[SevenNet-0 (machine-learned potential)] Ti2AgAl8 (space group P4/mmm): elastic modulus C44 = 19.88 GPa, Hill-averaged Poisson ratio = 0.397, longitudinal sound speed in the polycrystalline material = 5.331 km s⁻¹, aggregate shear-wave velocity VS = 2.205 km s⁻¹, ΘD (elastic) = 291.1 K
[OFR2] Ta₂VPt (space group P4/mmm): average DOS within approximately ±0.2 eV of the Fermi level = 0.912 states/eV per atom, average band velocity magnitude at EF = 3.573 10⁵ m/s
[vdW-DF-cx] 1T-MnSe₂ (remark: without LO-TO splitting): ω_max(Γ) = 284 cm⁻¹
[optPBE-vdW] BaCdGa2Al (space group I-4m2): E_f = -0.4 eV atom⁻¹
[MGGAC] AgBiSnS₄ (space group Imma): theoretical band gap = 0.8 eV
[GGA-PBEsol] ordered In₀.₂₅Ga₀.₇₅P₀.₅As₀.₅ (space group P-4m2) (remark: without LO-TO splitting): ω_max(Γ) = 346 cm⁻¹
[r²SCAN] GaAlNP (space group P3m1), -2.25% uniaxial strain along [11-20]: E_strained − E_unstrained = 4.215 meV/atom, stress along the uniaxial loading direction (positive for tension) = -4.157 GPa
[HSE] Sc2RuNi (space group P4/mmm), at 10 GPa: min. optical phonon freq. at Γ (imag. as negative) = 158.8 cm⁻¹
[HISS] ordered Hg₀.₄Zn₀.₆S₀.₄Te₀.₆ (space group Imm2): theoretical minimum vertical band gap = 1.060 eV
[rVV10] ordered W₀.₇₅Mo₀.₂₅S₀.₅Se₁.₅ (space group P3m1), +1.5% isotropic strain within the (0001) plane: E_strained − E_unstrained = 6.167 meV/atom, mean biaxial stress (tension positive) = 3.119 GPa
[r²SCAN] InSb, +3% isotropic strain within the (111) plane: a-axis length = 6.652 angstrom, calculated density = 5.345 g/cm^3, mean NN distance = 2.846 angstrom, distance from antimony to the closest atom in its first coordination shell = 2.846 angstrom, distance from antimony to the furthest atom in its first coordination sphere = 2.893 angstrom, strain perpendicular to the (111) plane = -1.654 %; vs measured: unstrained InSb (F-43m): a = 6.479 Å (298 K), density 5.775 g/cm³ (298 K)
[PET-OMAD-S (machine-learned potential)] Tl₂CdSnTe₄ (space group I-42m): V/N = 41 Å³/atom
[r²SCAN] P₂O₂S (space group P-3m1): average DOS within approximately ±0.2 eV of the Fermi level = 0.171 states/eV per atom
[r²SCAN] BaPtNiAs2 (space group I-4m2): average DOS within approximately ±0.2 eV of the Fermi level = 0.736 states/eV per atom
[PET-OMat-S+D3(BJ) (machine-learned potential)] NbTe₂Br₂ (space group P-1), +4.5% isotropic strain within the (001) plane (remark: without LO-TO splitting): ω_max(Γ) = 249 cm⁻¹
[DFT-LDA] HfVB₄ (space group Pmma), SL with (m, n) = (2, 2): theoretical band gap = 0.0 eV
[AM05] LaCN2Br (space group P21/m): E_f = -1.3 eV atom⁻¹
[mTASK] C₆N₆O₃ (space group P6₃/m): theoretical minimum vertical band gap = 3.403 eV
[PET-MAD-S 1.6 (machine-learned potential)] Zr3ScIn2Al2 (space group I4mm): V/N = 21 Å³/atom
[r²SCAN] ZnScGaSe₃Te (space group P1), lattice fixed to that of ZnAlGaSe₃Te: theoretical minimum vertical band gap = 1.945 eV
[GGA-PBEsol] CsFeF6 (space group R-3m), on the lattice of CsOsF6: net spin moment = 0.4 μB per atom
[SCAN] LaTi₂Ga₄ (space group I4/mmm): theoretical band gap = 0.0 eV
[GGA-PBEsol] RbIrS₂ (space group R3m): hole eff. mass (directional harmonic avg.) = 0.917 m₀, G_VRH = 41.03 GPa, E_Hill = 104.5 GPa, elastic modulus C11 = 164.7 GPa, elastic modulus C12 = 59.61 GPa
[optPBE-vdW] Mo₄AlGeC₂ (space group P-6m2): E_f = -0.1 eV atom⁻¹
[r²SCAN] Ag₂Pd₂SnSb (space group P4mm): min. optical phonon freq. at Γ (imag. as negative) = 50.47 cm⁻¹
[GGA-PBEsol] NbAl (space group P-6m2) (remark: without LO-TO splitting): ω_max(Γ) = 341 cm⁻¹
[HISS] In₂PdNi (space group P4/mmm): theoretical band gap = 0.0 eV
[HSE06+D3(BJ)] La₂ScSbTe₆ (space group Cm): theoretical minimum vertical band gap = 1.181 eV
[PET-MAD-S 1.6 (machine-learned potential)] beta-BeO, +2% uniaxial deformation along [110] (remark: without LO-TO splitting): ω_max(Γ) = 988 cm⁻¹; vs measured: unstrained BeO (bromellite, P63mc): highest zone-centre phonon 1097 cm⁻¹ (Raman)
[TASK] YTlSe₂ (space group P6₃/mmc): theoretical band gap = 2.5 eV
[WC] Ti₂WCu (space group P4/mmm): E_f = -0.1 eV atom⁻¹
[HSE] MgZrRuRh (space group F-43m): E_f = -0.7 eV atom⁻¹